DFT results

* bare Mo(110), surface Mo atom (bonded to H and 10 Mo, and to C of the adsorbate; level with the adsorbate-free surface's top heavy atom; one of 2 alike) beside the adsorbed product of the step C5H5* → C5H4* + H* (earlier: Cp is adsorbed alone), coverage 0.89 per nm²: r2SCAN+rVV10 (remark: the product may have lower forms) Mo-H bond distance 2.14 Å, lower end of the Mo–Mo bond-length range 2.61 Å, d_max(Mo–Mo) 3.17 Å, bond length between surface Mo and adsorbate C 2.46 Å